Crystal, Space group, Method, Calculated bandgap energy [eV]
monoclinic RbKCd2As2, No. 12, PBEsol, 0.00